Simulation summary

HfZrO4 in Pc, Y on Hf's site next to interstitial H, polar orthorhombic phase, Hf and Zr in alternate (001) planes, charge +1, spin 1/2, about C1 symmetry, nucleus: Zr with 7 O at 2.06 to 2.24 Å, 2.16 Å from the atom with the most spin | r2SCAN on HSE06 geometries | e²qQ/h (⁹¹Zr): 30.7 MHz | site spin magnetisation (Voronoi-cell integration): -0.019 electrons
monoclinic zirconium oxide in P21/c, #14, pair made of Y replacing Zr and a H interstitial defect, charge -1, spin 1/2, about C1 symmetry, nucleus: Zr with 7 O at 2.08 to 2.26 Å, 3.24 Å from the atom with the most spin | DD-PBE0 on HSE06 geometries (remark: not checked against measurements; this charge is never the stable one) | e²qQ/h (⁹¹Zr): -14.0 MHz